Computed values

| Crystal | System | Functional | Share of the named motion in the band [%] |
|---|---|---|---|
| (101) surface of α-cristobalite SiO2 with 4.9 Q³ silanols/nm² | band of the bend of CH bonded to two C and Ru (mixed with the Si-O stretch of OH bonded to Ru and Si; the 5th highest in wavenumber of 5 such; 7 modes per cell) at the reacting site before the step O-Ru(C5H5)* + HCOOH → O-Ru(O2CH)* + CpH (earlier: RuCp2 binds at O-H and loses Cp as CpH), simulation cell of 1.6 nm² | r2SCAN+rVV10 | 66 |